Computed values

Task: estimate the DFT-PBEsol result for Fe1 Ga1 Mn1 V1 in F-43m, #216.
Answer: density of states within about 0.2 eV of the Fermi level 0.687 states/eV per atom, mean Fermi velocity 1.960 10⁵ m/s, spin polarisation near the Fermi level -80.61 %, shear modulus (Hill average) 118.1 GPa, Young's modulus (Hill average) 303.5 GPa and elastic constant C11 352.3 GPa

Q: What does DFT-PBEsol give for V_Ga^{0} (site 6 of 7) in As3 Ga7 P3 Sb1 in Cm, #8 (calculated in a cell of 42 atoms) (remark: doubtful: it relaxed to a cell whose proportions differ from the given one's by over 8%)?
A: The net spin moment of the cell is 0.242 μB and the largest spin moment on one atom is 0.043 μB.

Q: What does DFT-r2SCAN give for the (110) facet of Al5 Co1 Ir4 in P4/mmm, #123 (8.4 Å slab)?
A: The density of states within about 0.2 eV of the Fermi level is 0.395 states/eV per atom and the spin polarisation near the Fermi level is -12.51 %.

Q: What does optB88-vdW give for Nb1 S8 Ta2 W1 in Pmm2, #25?
A: The density of states within about 0.4 eV of the Fermi level is 0.548 states/eV per atom.

Task: estimate the DFT-PBEsol result for Pb substituting for Cu in delafossite CuAlO2 in R-3m (6.25% Pb).
Answer: net spin moment of the cell 1 μB and largest spin moment on one atom 0.070 μB

Task: estimate the r2SCAN+rVV10 result for the (110) facet of Co1 Ni1 Pt4 in P4/mmm, #123 (7.7 Å slab).
Answer: work function 5.33 eV

Task: estimate the rev-vdW-DF2 result for a sheet of platinum disulphide (PtS2) in Pbca, #61 (thickness 1 layer).
Answer: cleavage energy 0.38 J/m²

Q: What does DFT-HSE06 give for C_S (site 3 of 3) in Cu2 Hg1 S4 Si1 in Pmn21, #31 (6.25% C doping)?
A: The lattice constant a is 7.627 Å, the lattice constant b is 6.542 Å, the lattice constant c is 6.148 Å, the mean distance from the doped site to its 4 nearest neighbours is 1.953 Å and the change in volume per atom is -1.991 %.

Q: What does DFT-r2SCAN give for Pt substituting for Ni (site 3 of 4) in NiFe in R3m (25% Pt)?
A: The density of states within about 0.4 eV of the Fermi level is 0.879 states/eV per atom, the spin polarisation near the Fermi level is -67.54 %, the net spin moment of the cell is 14.01 μB and the largest spin moment on one atom is 3.025 μB.

Q: What does DFT-HSE06 give for the (100) facet of Ag1 Ba2 O6 Sb1 in I4/m, #87 (5.6 Å slab)?
A: The ionization potential is 6.30 eV.

Task: estimate the PET-OMat-S (machine-learned potential) result for As1 P1 Sr2 Zn1 in Cmc21, #36.
Answer: lowest optical phonon at the zone centre (negative if imaginary) 69.09 cm⁻¹

Task: estimate the DFT-r2SCAN result for Br substituting for Te (next to 3 Bi) in a sheet of BiSbSeTe2 (7.14% Br).
Answer: computed widest gap near the Fermi level 0.828 eV and computed gap between filled and empty levels 0.000 eV

Q: What does DFT-HSE06 give for Ta4NbW3Ir2 in Amm2?
A: The computed band gap is 0.00 eV.

Q: What does DFT (LDA) give for Mg1 Sn1 Zr1 in P4/nmm, #129 (remark: doubtful: it includes the strain energy of another functional's geometry)?
A: The formation energy is -0.32 eV per atom.

Q: What does DFT-r2SCAN give for V_Au^{0} in Au1 Ca1 in Cmcm, #63 (24-atom cell, Au-rich growth conditions)?
A: The formation energy is 1.64 eV.

Task: estimate the DFT-PBEsol result for Cu substituting for Ge (next to 1 S and 5 Te) in Ge6SSeTe4 in Pm (1 in 24).
Answer: lattice constant a 7.311 Å, lattice constant b 4.040 Å, lattice constant c 9.914 Å, mean distance from the doped site to its 6 nearest neighbours 2.856 Å and change in volume per atom -1.549 %

Task: estimate the PET-OMat-S (machine-learned potential) result for Cd_Mg (next to 12 Mg) in Au1 Mg7 in Fm-3m, #225 (1-in-56 replacement).
Answer: substitution energy -0.47 eV

Q: What does optB88-vdW give for ordered AuBr0.5I0.5 in P42cm, #101?
A: The lowest optical phonon at the zone centre (negative if imaginary) is 13.55 cm⁻¹.

Task: estimate the DFT (LDA) result for P_Ge (site 2 of 7) in Ge7 Si5 Sn2 in P1, #1 (1-in-14 replacement).
Answer: computed widest gap near the Fermi level 0.259 eV and computed gap between filled and empty levels 0.000 eV

Q: What does r2SCAN+rVV10 give for Ru_Co (site 3 of 4) in Co4 Rh3 in R3m, #160 (6.25% Ru doping)?
A: The density of states within about 0.4 eV of the Fermi level is 1.035 states/eV per atom, the spin polarisation near the Fermi level is -35.94 %, the net spin moment of the cell is 37.92 μB and the largest spin moment on one atom is 2.162 μB.

Q: What does BEEF-vdW give for a neutral O interstitial in Ti5Te in Cmmm (36-atom cell, Ti-rich) (remark: doubtful: it includes the strain energy of another functional's geometry)?
A: The formation energy is -4.96 eV.

Q: What does BEEF-vdW give for C1 La2 N1 Ni4 Sb2 in C2/m, #12?
A: The volume is 17.1 Å³ per atom.

Q: What does AM05 give for Cu1 Si1 Y1 in P63/mmc, #194?
A: The density of states within about 0.4 eV of the Fermi level is 0.481 states/eV per atom.

Q: What does OFR2 give for Hf_Zr in Pd1 Pt1 Zr6 in Pm-3, #200 (1-in-24 replacement)?
A: The density of states within about 0.4 eV of the Fermi level is 1.120 states/eV per atom.